DFT results

* cubic Ni (space group Fm-3m), F interstitial defect, ferromagnetic, under 1 bar of F2, if no compound forms: PBEsol on rescaled RPBE geometries (remark: not checked against measurements) log10 of the fluorine solubility (atoms per host atom) at 100 °C -29.8, log10 of the fluorine solubility (atoms per host atom) at 400 °C -18.5, log10 of the fluorine solubility (atoms per host atom) at 800 °C -13.1
* low quartz (SiO2), pair made of B substituting for Si and N substituting for O, charge 0, spin 1, about C1 symmetry, nucleus: O with 1 B at 1.42 Å and 1 Si at 1.60 Å, 2.43 Å from the atom with the most spin: HSE (remark: the ground state is unsure; HSE06, which gave the structure, may spread the hole too far) isotropic ¹⁷O HFCC -5.12 MHz, ¹⁷O anisotropic hfi parameter (A∥ − a)/2 -2.79 MHz, ¹⁷O quadrupole coupling constant -6.16 MHz, EFG asymmetry parameter η 0.12, spin density integrated over the atom's Voronoi cell 0.031 electrons, l = 0 projected spin population in the atom's PAW sphere 0.002 electrons
* substitutional Cl on the O site in amorphous In-Zn-O (In:Zn = 2:1), at an O site originally bonded to Zn at 1.96 Å, Zn at 2.04 Å, In at 2.13 Å, In at 2.20 Å: r²SCAN (remark: a learned potential made the glass; not checked against measurements; one site in one model) O vacancy filling energy relative to ½Cl2 (q = 0 empty, q = +1 filled, E_F at the CBM, negative if exothermic) -2.33 eV, O vacancy filling energy relative to ½Cl2 (q = +2 empty, q = +1 filled, E_F at the CBM, negative if exothermic) -1.24 eV
* cleavage of the ReO2Cl2–Cl bond in gas-phase ReO2Cl3: PBE0-D3(BJ)//ωB97X-D3(BJ) (remark: not checked against measurements) 0 K bond dissociation energy 1.97 eV
* N vacancy in a stack of amorphous Al2O3 sandwiched between TiN(001) electrodes, with an excess of 5.2 O per nm², 4.3 Å inside the electrode from interface 1, at a site bonded to 6 Ti, 8.6×10¹³ per cm²: HSE (remark: one site in one model; only its sign was checked against measurements) ΔΦ_B,n (> 0 when the effective work function increases) -0.02 eV
* Si(100)-(2×1) surface with every surface dimer terminated by one H per atom, etch step (*Ge)2(*SiH)SiF + HF(g) → (*Ge)2SiF2 + *SiH2 (HF breaking the Si-Si dimer bond; Ge in place of two of the site's Si neighbours), 1.18 nm² cell: transition-state theory on rev-vdW-DF2//r²SCAN+rVV10 (remark: r2SCAN+rVV10 missed its lab check on barriers) log10 of the rate per empty site in s⁻¹ for gas-phase reactant at 1 Torr crossing the barrier at 25 °C -14.5, log10 of the rate per empty site in s⁻¹ for gas-phase reactant at 1 Torr crossing the barrier at 250 °C -6.9, log10 of the rate per empty site in s⁻¹ for gas-phase reactant at 1 Torr crossing the barrier at 600 °C -2.8, log10 of the first-order rate constant in s⁻¹ for reaction of the adsorbed reactant at 25 °C -9.9, log10 of the first-order rate constant in s⁻¹ for reaction of the adsorbed reactant at 250 °C -0.3, log10 of the first-order rate constant in s⁻¹ for reaction of the adsorbed reactant at 600 °C 4.8
* gas-phase reaction Sn(OEt)4 → SnH(OEt)3 + MeCHO: transition-state theory on ωB97M(2)//PBE0-D3(BJ) (remark: not checked against measurements) log10 k∞ (s⁻¹) at 200 °C -8.6, log10 k∞ (s⁻¹) at 300 °C -4.7, log10 k∞ (s⁻¹) at 400 °C -2.0
* diamond (C), Be on a lattice site, charge -2: r²SCAN off-center displacement of Be 0.00 Å
* the gas-phase reaction Al(CH3)3 + HOSiH2OSiH2OH → Al(OSiH2OSiH2OH)(CH3)2 + CH4, second reactant: a molecular model of a pair of neighbouring silanols; surface modeled: silica: ωB97M-V//ωB97X-D3(BJ) (remark: not checked against measurements; the new group bends back onto the metal, which a surface may not allow) enthalpy change from reactants to products at 298 K -228.5 kJ/mol, reaction Gibbs energy Δ_rG at 100 °C and 1 bar -205.2 kJ/mol, reaction Gibbs energy Δ_rG at 200 °C and 1 bar -199.5 kJ/mol, reaction Gibbs energy Δ_rG at 300 °C and 1 bar -193.9 kJ/mol, reaction Gibbs energy Δ_rG at 400 °C and 1 bar -188.3 kJ/mol
* N on O's site in amorphous In-Ga-Zn oxide (In:Ga:Zn = 4:2:3), at an O site originally bonded to Ga at 1.89 Å, Ga at 1.92 Å, In at 2.29 Å, In at 2.30 Å: r²SCAN (remark: a learned potential made the glass; not checked against measurements, and a related check on crystals missed; one site in one model) (-/+) charge transition level above the VBM 0.63 eV
* H atom transfer from adsorbed CH3C to the Al-terminated Al3Ta(110) surface, leaving CH2C*: optB88-vdW//rev-vdW-DF2 (remark: not checked against measurements) surface reaction energy ΔE, each adsorbate in its own cell 0.54 eV
* orthorhombic Si2N2O (space group Cmc21), pair made of C substituting for N and a vacancy on the N sublattice, charge -1, spin 1/2, about C1 symmetry, nucleus: Si with 1 O at 1.62 Å and 3 N at 1.70 to 1.72 Å, 2.95 Å from the atom with the most spin: r²SCAN on HSE06 geometries (remark: the isotropic part lacks core polarization) isotropic HFCC of ²⁹Si -34.5 MHz, axial spin-dipolar term b of the ²⁹Si A-tensor (A∥ = a_iso + 2b) -2.36 MHz
* Mo self-diffusion along the Σ5 (210)[001] symmetric tilt grain boundary in bcc Mo: RPBE (remark: the same calculation in r2SCAN missed its lab check; may depend on the cell's width) molybdenum self-interstitial formation energy 1.95 eV
* 180° domain wall parallel to (11-20) in Al0.542Sc0.458N (wurtzite, P6_3mc), the armchair inversion boundary, one random arrangement of 240 sites: r²SCAN+rVV10 mean bond length d_av of Al away from the domain wall 1.918 Å, mean bond length d_av of Sc away from the domain wall 2.108 Å, average bond length of Al at the domain wall 1.916 Å, average bond length of Sc at the domain wall 2.117 Å
* pristine NiSi(010) in the Pnma setting with b as the smallest lattice parameter, surface Si atom (bonded to 3 Ni, and to F and N of the adsorbate; 0.3 Å above the adsorbate-free surface's top heavy atom) beside reacted NF3 (split into N (on Ni and Si) and 3 × F (on Si)), coverage 0.89 per nm²: r²SCAN ΔSCF on r²SCAN+rVV10 geometries (remark: its lab check passed, but had no case like this; the thin slab distorts; the surface is metastable, as it has a lower form; other products may be lower) Si 2p3/2 binding energy (referenced to the Fermi level, calibrated to one measured line) 100.52 eV, Si 2p3/2 chemical shift referenced to the substrate's own Si 2p3/2 line 0.95 eV, initial-state Si 2p3/2 chemical shift referenced to the substrate signal 0.46 eV, relaxation contribution to the Si 2p3/2 chemical shift with respect to the substrate peak 0.49 eV
* TaN(001)/a-SiO2/TaN(001) stack with 4.0 extra O atoms per nm², O atom (bonded to 2 Si at 1.64 to 1.66 Å with an angle of 134°; 5.3 Å into the amorphous SiO2 from the electrode's outer plane) in a stack: PBEsol ΔSCF on r²SCAN geometries (remark: atoms' shifts narrowly missed their lab check; one small model of the interface; the shift's zero is unsure by a few tenths of an eV) ΔE_B(O 1s) relative to the a-SiO2 average taken 3–5.5 Å from the metal electrode -0.07 eV, O 1s ΔBE (initial state only, vs. the a-SiO2 average taken 3–5.5 Å from the metal) 0.07 eV, total minus initial-state O 1s core-level shift (both relative to the mean line in amorphous SiO2 at 3 to 5.5 Å from the metal) -0.14 eV